| Formula | Symmetry | Functional | Volume per atom [Å3/atom] |
|---|---|---|---|
| Ba$_2$AlBiO$_6$ | Fm$\bar{3}$m, #225 | WC | 13.4 |